First-principles data

r2SCAN+SOC predicts that In on the Cd site (InCd) in RaCd2Sb2 [P-3m1, No. 164] (1 in 12) (remark: doubtful: it includes the strain energy of another functional's geometry) has a substitution energy of 0.49 eV.

rVV10 predicts that Br on the S site (BrS) (site 2 of 2) in tantalum disulphide [R-3m, No. 166] (1 in 16) has a substitution energy of 0.20 eV.

DFT (LDA) gives Br on the C site (BrC) (site 1 of 2) in ε-Fe2N-type tungsten hemicarbide (1 in 9) (remark: doubtful: it includes the strain energy of another functional's geometry) a substitution energy of 7.27 eV.

r2SCAN+D3(BJ) predicts that Hg on the Ga site (HgGa) (site 3 of 5) in ordered In0.375Ga0.625Te0.125Se0.875 [P3m1, No. 156] (1 in 15) has a substitution energy of 1.00 eV.

DFT (r2SCAN) gives N on the C site (NC) (next to 6 Nb) in TiNbCAs [P-3m1, No. 164] (1 in 8) a substitution energy of -0.54 eV.

DFT (LDA) predicts that Cl on the S site (ClS) (3-fold site) in MgTi4S8 [R-3m, No. 166] (1 in 32) (remark: doubtful: it includes the strain energy of another functional's geometry) has a substitution energy of -0.84 eV.

DFT (PBEsol) gives S substituting for Br (site 1 of 2) in CsYIn2Br6 [R3] (1 in 18) a substitution energy of 1.49 eV.

r2SCAN+rVV10 predicts that Al on the vanadium site (Al_{V}) in VCo3 [Pm-3m, No. 221] (1 in 8) has a substitution energy of -0.09 eV.

r2SCAN+rVV10 predicts that Cd substituting for Sc (site 2 of 2) in Sc2BiSbTe6 [P1] (1 in 6) (remark: doubtful: it includes the strain energy of another functional's geometry) has a substitution energy of 3.27 eV.

PET-OMat-S (machine-learned potential) predicts that Pt on the Ir site (PtIr) in arsenopyrite-type iridium dinitride (1 in 12) has a substitution energy of 0.58 eV.

r2SCAN-L gives Ag on the Rh site (AgRh) in TiRh3 [Pm-3m, No. 221] (1 in 24) (remark: doubtful: it includes the strain energy of another functional's geometry) a substitution energy of 1.12 eV.

r2SCAN+SOC gives Cd on the Ag site (CdAg) in Ag2GaAl4 [R-3m, No. 166] (1 in 8) (remark: doubtful: it includes the strain energy of another functional's geometry) a substitution energy of 0.50 eV.

optB88-vdW gives Ca substituting for Sr (5-fold site) in Sr5InGa5 [P-6m2] (1 in 15) (remark: doubtful: it includes the strain energy of another functional's geometry) a substitution energy of 0.00 eV.

hybrid DFT (HSE06) predicts that P on the S site (PS) (6-fold site) in ScTl2BiS4 [P2/m, No. 10] (1 in 16) (remark: doubtful: it includes the strain energy of another functional's geometry) has a substitution energy of 2.26 eV.

DFT (PBEsol) predicts that Ta substituting for Sn in Sr2SnO4 [Cmce] (1 in 4) has a substitution energy of -2.84 eV.

PET-OMat-S (machine-learned potential) gives Pb substituting for Si in Nb5Cu4Si4 [I4/m] (1 in 12) a substitution energy of 3.41 eV.

hybrid DFT (HSE06) predicts that Ag substituting for Zn (site 5 of 7) in MgHfZn11 [P-1] (1 in 22) has a substitution energy of 0.04 eV.

hybrid DFT (HSE06) predicts that Zr on the Pd site (ZrPd) in hexagonal palladium monotelluride (1 in 16) has a substitution energy of -0.87 eV.

r2SCAN+SOC gives Ge on the Cu site (GeCu) in L12 Au3Cu (1 in 8) (remark: doubtful: it includes the strain energy of another functional's geometry) a substitution energy of 0.92 eV.

DFT (LDA) gives Pd on the Mn site (PdMn) in manganese aluminium boride MAB phase (1 in 10) (remark: doubtful: it includes the strain energy of another functional's geometry) a substitution energy of 1.67 eV.

DFT (r2SCAN) gives In on the Zn site (InZn) in SrCaZnPAs [Cmc21, No. 36] (1 in 6) a substitution energy of 1.31 eV.

HSE06+D3(BJ) gives Se on the S site (SeS) (3-fold site) in Bi3S4 [R-3m, No. 166] (1 in 16) a substitution energy of 0.05 eV.

hybrid DFT (HSE06) predicts that Sc on the Y site (ScY) in YNiIn [P31m, No. 157] (1 in 9) has a substitution energy of 0.22 eV.

DFT (r2SCAN) gives Zn substituting for Sn (site 1 of 2) in Au4Hf2ZrSn4 [Fmm2] (1 in 12) a substitution energy of 1.57 eV.

r2SCAN+rVV10 gives As on the Se site (AsSe) (site 1 of 3) in ordered Mg0.4Cd0.6Se [I-4m2, No. 119] (1 in 25) (remark: doubtful: it includes the strain energy of another functional's geometry) a substitution energy of 2.48 eV.

rVV10 gives Rh substituting for Zr in ZrTiSe4 [P2/m] (1 in 4) a substitution energy of 3.03 eV.

r2SCAN+rVV10 predicts that Ni on the B site (NiB) in Cu2AlBSe4 [I-4, No. 82] (1 in 4) has a substitution energy of 0.04 eV.

DFT (PBEsol) predicts that N on the O site (NO) (4-fold site) in orthorhombic perovskite sodium uranate(V) (1 in 24) has a substitution energy of 3.40 eV.

r2SCAN+SOC gives Sb on the Hg site (SbHg) (site 1 of 2) in ordered Mg0.2Hg0.4Zn0.4Te [R3m, No. 160] (1 in 8) (remark: doubtful: it includes the strain energy of another functional's geometry) a substitution energy of 2.00 eV.

DFT (PBEsol) predicts that Al substituting for Zn (12-fold site) in Hf3Zn3N [Fd-3m] (1 in 12) has a substitution energy of -0.31 eV.

hybrid DFT (HSE06) predicts that Fe substituting for Ru in RuAl2 [Fddd] (1 in 16) has a substitution energy of 2.98 eV.

r2SCAN+rVV10 predicts that Fe on the Pt site (FePt) in Zr3Pt2AuAl3 [P31m, No. 157] (1 in 6) has a substitution energy of 2.68 eV.